Formula  System  Method  Remark  ⁹¹Zr isotropic hyperfine coupling constant [MHz]
baddeleyite (ZrO2)  Al–N complex (Al_Zr–N_O), charge -1, spin 1/2, on the O site with 3 Zr at a mean 2.09 Å, about C1 symmetry, nucleus: Zr with 6 O at 2.04 to 2.29 Å and 1 N at 2.20 Å, 2.2 Å from the atom with the most spin  r²SCAN on HSE06 geometries  this charge is never the stable one; the isotropic part is numerically unsure by about 3 MHz; the isotropic part lacks core polarization; in a test radical the isotropic part was over 25% off the all-electron value  17.4